Simulation summary

When Te2MoO9 [P-3m1] (external pressure of 15 GPa) is calculated with DFT (PBE), the unit-cell edge length a is 5.268 Å, the lattice parameter c is 6.451 Å, the theoretical density is 5.304 g cm⁻³, the average nearest-neighbor distance is 1.860 Å, the shortest O–X distance (X in the first shell) is 1.859 Å and the longest O–neighbour distance in the first coordination sphere is 1.868 Å.

When InGaMgO4 [R3m] is calculated with CHGNet 0.3.0 (machine-learned potential) (remark: without LO-TO splitting), the highest-frequency Γ mode without LO–TO splitting is 565 cm⁻¹.

When ordered Sc0.5Ga0.5N [R-3m] (biaxial ε_∥ = +0.5%, (10-10) plane) is calculated with optB88-vdW, the calculated E_g is 1.55 eV.

When MnAu [Pm-3m] is calculated with DFT (PBE) (remark: not the ground state), the electronic density of states near the Fermi level (within about 0.2 eV) is 0.617 states/eV per atom, the mean Fermi speed is 5.948 10⁵ m/s, the spin polarization near the Fermi level is -49.13 % and the largest local magnetic moment (spin contribution) is 3.771 μB. In experiments on MnAu (body-centred tetragonal, c/a < 1, P4/mmm), the ordered moment is 4.2 μB (for Mn).

When PbSiC2 [Pmm2] (at 0.5 GPa) is calculated with rev-vdW-DF2, the longest C–neighbour distance in the first coordination sphere is 1.507 Å and the relative change in volume ΔV/V_0 is -1.002 %.

When β-Ge3N4 [P63/m] is calculated with HSE06@PBE, the calculated E_g is 3.30 eV.

We ran DFT (PBE) on V2Ba3O7 [I4/mmm] (in the Ba3Zr2O7 lattice) and found that its net magnetization is 0.17 μ_B/atom.

We ran DFT (PBEsol) on rhombohedral perovskite GaLaO3 (biaxial ε_∥ = -1.5%, (0001) plane) and found that its strain-induced change in total energy is 6.561 meV atom⁻¹ and its mean in-plane stress (negative in compression) is -5.801 GPa.

We ran DFT (PBE) on ordered Zr0.75Ti0.25O2 [I-42m] (biaxial ε_∥ = -1%, (001) plane) and found that its unit-cell edge length a is 5.019 Å, its lattice parameter c is 10.63 Å, its theoretical density is 5.574 g cm⁻³, its average nearest-neighbor distance is 1.978 Å, its shortest O–X distance (X in the first shell) is 1.854 Å and its longest O–neighbour distance in the first coordination sphere is 2.236 Å.

We ran PBE+U on Na4V2O7 [C2/m] and found that its largest local magnetic moment (spin contribution) is 0.000 μB.

We ran PBE+D3(BJ) on Cd2AsCl [P3m1] (remark: without LO-TO splitting) and found that its highest-frequency Γ mode without LO–TO splitting is 207 cm⁻¹.

When BaFe2Al2O7 [C2/c] is calculated with r2SCAN meta-GGA, the largest local magnetic moment (spin contribution) is 3.940 μB.

When Bi2Mg4O9 [P-3c1] is calculated with PET-MAD-S 1.6 (machine-learned potential), the K_0 is 141 GPa.

We ran PET-MAD-S 1.6 (machine-learned potential) on NbK6PSe8 [R3] and found that its elastic stiffness coefficient c44 is 7.91 GPa, its Voigt-Reuss-Hill Poisson ratio ν_VRH is 0.369, its speed of sound (longitudinal, polycrystalline) is 2.703 km s⁻¹, its isotropic aggregate V_S is 1.232 km s⁻¹ and its Debye temperature (elastic) is 130.3 K.

When Cr4OS3Cl4 [Pmm2] is calculated with rev-vdW-DF2, the formation energy per atom is -1.08 eV per atom.

We ran DFT (PBE) on ordered CuCd0.5Zn0.5O2 [Cm] and found that its DOS at the Fermi level is 0.741 states/eV per atom, its spin polarization near the Fermi level is -44.48 % and its largest local magnetic moment (spin contribution) is 0.526 μB.